Simulation summary

compound, space group, system, theory, remark, relative energy vs. the P3m1 ordering with 38% heteroatomic pairs [meV per atom]
Al₅Ga₃N₈, P3m1, "P3m1-ordered, unlike-pair fraction 12%", DFT (PBE), doubtful: it includes the strain energy of another functional's geometry, 0.201
HfSSe, P3̄m1, "P3̄m1-ordered, unlike-pair fraction 38%", HSEsol, doubtful: it includes the strain energy of another functional's geometry, -2.141